Calculations on 4H-SiC (000-1) with a TiAl3 overlayer with r2SCAN with HSE06 band edges (remark: this method failed its lab check) yield a barrier height Φ_Bn of 2.32 eV and a barrier height Φ_Bp of 0.82 eV.
Calculations on Ge (001) with a ScSb overlayer with r2SCAN with HSE06 band edges (remark: this method failed its lab check) yield a barrier height Φ_Bn of -0.09 eV and a barrier height Φ_Bp of 0.74 eV.
Calculations on I-4 Ni3P(110) on P4mm PbTiO3(100) with r2SCAN+rVV10 with HSE06 band edges (remark: this method failed a lab check: a barrier's change between two metals on one substrate) yield a barrier height Φ_Bn of 0.99 eV and a barrier height Φ_Bp of 1.87 eV.
With r2SCAN with HSE06 band edges, we obtain for diamond (001) with a TaN overlayer (remark: this method failed its lab check) a barrier height Φ_Bn of 4.23 eV and a barrier height Φ_Bp of 1.06 eV.
With r2SCAN with HSE06 band edges, we obtain for Si (001) with a Ti5Si3 overlayer, with segregated Pt (remark: this method failed its lab check) a barrier height Φ_Bn of 0.54 eV and a barrier height Φ_Bp of 0.58 eV.
With r2SCAN with HSE06 band edges, we obtain for InGaAs2 (110) with a LaNi3 overlayer (remark: this method failed its lab check) a barrier height Φ_Bn of -0.06 eV and a barrier height Φ_Bp of 0.58 eV.
Calculations on O-terminated diamond (111) with a Sc3In overlayer with r2SCAN with HSE06 band edges (remark: this method failed its lab check) yield a barrier height Φ_Bn of 4.03 eV and a barrier height Φ_Bp of 1.26 eV.
With r2SCAN with HSE06 band edges, we obtain for Si (111) with a Ru2Si overlayer, with segregated Zn (remark: this method failed its lab check) a barrier height Φ_Bn of 0.71 eV and a barrier height Φ_Bp of 0.40 eV.
Calculations on CsCl-type NdCd (111) deposited on cubic HfO2 (111) with r2SCAN+rVV10 with HSE06 band edges (remark: this method failed a lab check: a barrier's change between two metals on one substrate; 4f levels left out) yield a barrier height Φ_Bn of 0.67 eV and a barrier height Φ_Bp of 4.76 eV.
Calculations on ZnSe (001) with a PdSn3 overlayer with r2SCAN with HSE06 band edges (remark: this method failed its lab check) yield a barrier height Φ_Bn of 1.16 eV and a barrier height Φ_Bp of 1.13 eV.
Calculations on 6H-SiC (0001) with a ZrVSi overlayer with r2SCAN with HSE06 band edges (remark: this method failed its lab check) yield a barrier height Φ_Bn of 1.40 eV and a barrier height Φ_Bp of 1.51 eV.
Calculations on AlN (10-10) with a Ru2B3 overlayer with r2SCAN with HSE06 band edges (remark: this method failed its lab check) yield a barrier height Φ_Bn of 2.77 eV and a barrier height Φ_Bp of 2.83 eV.